Computed values

[GGA-PBE] CdZnSnO4 (Pmc2_1), at 8 GPa: effective mass of electrons = 0.16 m0
[r²SCAN] NaLaHf2O6 (I-42m), -2% biaxial strain in the (110) plane (remark: doubtful): effective mass of electrons = 1.09 m0
[GGA-PBE] LaSnAlTiO6 (F-43m), -1.2% uniaxial strain along [001]: effective mass of electrons = 1.13 m0
[GGA-PBE] Ga3Al2N5 (I-4m2), +1.5% uniaxial strain along [001]: effective mass of electrons = 0.21 m0
[GGA-PBEsol] cesium silver antimony chloride double perovskite (Fm-3m), +2% biaxial strain in the (110) plane, other dimensions held (remark: doubtful): effective mass of electrons = 0.35 m0
[r²SCAN+rVV10] paraelectric antimony sulfoiodide (Pnma), +2.4% uniaxial strain along [010]: effective mass of electrons = 0.36 m0
[GGA-PBE] Tl2Te5 (I4/m) (remark: doubtful): effective mass of electrons = 0.14 m0
[PBE+D3(BJ)] Be3CS (P3m1) (remark: doubtful): effective mass of electrons = 0.37 m0